First-principles data

According to HSE, Ag2 F4 Zn1 (space group Pbam, no. 55) has a calculated direct band gap of 2.81 eV and a calculated band gap with SOC of 2.56 eV. According to r²SCAN, FeGaCm3S7 (space group P63, no. 173) has a number of electrons in occupied 5f states per curium atom of 7.1, a centroid of the occupied Cm 5f PDOS (VBM set to zero) of -3.37 eV, a 3p orbital population per S atom (occupied states) of 4.7 and a band center ε_3p − E_VBM of occupied S states of -3.23 eV. Measurements on Ag1 N1 O3 (Pbca) find a refractive index of 1.729 (at 589 nm). According to r2SCAN shifted to the HSE06 gap, Ag1 N1 O3 (space group R-3c, no. 167) has a RI (long-wavelength limit) of 1.86, a high-frequency dielectric constant of 3.45, a n(589 nm) of 1.93, an optical anisotropy Δn in the long-wavelength limit of 0.382, an optical anisotropy Δn (589 nm) of 0.438 and an Abbe's number of 16. At the r²SCAN level, C1 N1 Th1 (space group C2/m, no. 12) shows a formation energy per atom of -1.14 eV per atom. According to HSE, F1 Nb2 O7 Sb1 (space group Cmmm, no. 65) has a calculated direct band gap of 3.79 eV, a calculated band gap with SOC of 3.17 eV and a calculated minimum direct band gap with spin-orbit coupling of 3.79 eV. At the r²SCAN level, Mg1 Ni1 P1 (space group Pnma, no. 62) shows an Im ε_inter at ħω = 0.5 eV of 44, an Im ε_inter at ħω = 0.75 eV of 20, an Im ε_inter at ħω = 1 eV of 15, an Im ε_inter at ħω = 1.25 eV of 14, an Im ε_inter at ħω = 1.5 eV of 7.4 and an Im ε_inter at ħω = 2 eV of 6.2. At the r²SCAN level, C2 Ca1 Cs2 O6 (space group R-3m, no. 166) shows a closest C–O contact distance of 1.29 Å, a closest Ca–O contact distance of 2.35 Å and a closest Cs–O contact distance of 3.02 Å. According to r²SCAN, Ti2GaB2 (space group Cmmm) has a distance between nearest boron atoms of 1.74 Å, a closest Ti–B contact distance of 2.33 Å and a closest Ga–B contact distance of 2.36 Å. At the r²SCAN level, K1 O8 Rb3 Ru2 (space group P-3m1, no. 164) shows an electron effective mass of 11.00 m₀. At the r²SCAN level, Al1 Au1 Tm1 (space group Pnma, no. 62) shows a Tm 5d contribution to N(EF) in states per eV per Tm atom of 0.73, an Au 5d contribution to N(EF) in states per eV per Au atom of 0.076 and an Al 3p contribution to N(EF) in states per eV per Al atom of 0.38. At the r²SCAN level, Ca2 In2 Mg1 (space group C2/m, no. 12) shows an Im ε_inter at ħω = 0.5 eV of 56, an Im ε_inter at ħω = 0.75 eV of 26, an Im ε_inter at ħω = 1 eV of 21, an Im ε_inter at ħω = 1.25 eV of 22, an Im ε_inter at ħω = 1.5 eV of 31 and an Im ε_inter at ħω = 2 eV of 14. At the r2SCAN+rVV10 level, Ag1 Al2 Li1 Te4 (space group I-4, no. 82) shows a volume per atom of 29.9 Å³ per atom. According to r2SCAN+U+rVV10, Co1 F8 Sb2 (space group C2/m, no. 12) has an electron m* (∥ b) of 1.8 m₀, a me* at 4° from c of 1.8 m₀ and an electron eff. mass (4° off the (100) normal) of 7.8 m₀. At the r2SCAN+rVV10 level, La2SnN (space group Cccm) shows a bulk modulus K of 39 GPa. According to r²SCAN, In2 Ir1 Rh1 (space group Pmmm, no. 47) has a volume per atom of 16.6 Å³ per atom. At the r²SCAN level, Ba2 Cu1 Ge2 Si1 (space group Fmmm, no. 69) shows a magnitude of the Ge quadrupole coupling constant of 31.0 MHz, a max. NQR freq. (Ge) of 5.13 MHz, a principal EFG component Vzz at the Si site of 2.49 ×10²¹ V/m² and an EFG asymmetry parameter η at the Si site of 0.01. According to r2SCAN+rVV10, C3H13CaO11P (space group P21) has an E_above_hull of 74 meV per atom, a cohesive energy per atom of 4.42 eV per atom and a ρ of 1.89 g/cc. At the r2SCAN+rVV10 level, In2 Mg3 S6 (space group R3, no. 146) shows a 5s orbital population per In atom (occupied states) of 0.9, a band center ε_5s − E_VBM of occupied In states of -6.36 eV, a 5p orbital population per In atom (occupied states) of 1.5, a 3p orbital population per S atom (occupied states) of 5.0 and a band center ε_3p − E_VBM of occupied S states of -2.08 eV. According to r²SCAN, SrLa2IrO6 (space group P21/c) has an effective mass of holes at 23° to the bc-plane normal of 3.5 m₀, a mh* (∥ b) of 8.1 m₀ and a hole band mass in a direction inclined at 23° to [001] of 17 m₀. At the r2SCAN+rVV10 level, Cl9 Hg2 Rb3 Sr1 (space group P-3m1, no. 164) shows a mean atoms-in-molecules (AIM) basin volume for Rb of 31.9 Å³, a mean atoms-in-molecules (AIM) basin volume for Sr of 17.7 Å³, a mean atoms-in-molecules (AIM) basin volume for Hg of 18.8 Å³ and a mean atoms-in-molecules (AIM) basin volume for Cl of 34.3 Å³. According to r²SCAN, LiAuCm4O8 (space group Cmmm) has a spacing between the uppermost valence band and the next one of like spin of 0.39 eV. At the r²SCAN level, BaSr2Pt9 (space group R-3m) shows an absorption cross section per particle volume (C_abs/V) for a small sphere immersed in water, 400 to 700 nm of 16 μm²/μm³ and an absorption cross section per particle volume (C_abs/V) for a small sphere immersed in water, 700 to 1350 nm of 4.2 μm²/μm³. According to r²SCAN, Cu6 Ni1 Pd3 (space group P21/m, no. 11) has a 3d orbital population per Ni atom (occupied states) of 9.0, an occupied Ni 3d band center relative to the Fermi level of -1.21 eV, a 4d orbital population per Pd atom (occupied states) of 9.5, an occupied Pd 4d band center relative to the Fermi level of -2.78 eV, a 3d orbital population per Cu atom (occupied states) of 9.8 and an occupied Cu 3d band center relative to the Fermi level of -2.45 eV. According to r2SCAN+rVV10 shifted to the HSE06 gap, Cl2 Cs2 I2 Sr1 (space group I4/mmm, no. 139) has an index of refraction at 589 nm for light polarized perpendicular to the c-axis of 1.74 and a nc(589 nm) of 1.77.